formula & symmetry & theory & length of lattice vector a [Å] & cell parameter along the b axis [Å] & c [Å] \\
\hline
HfMo2CrN4 & Pm & r2SCAN & 5.072 & 2.937 & 11.00 \\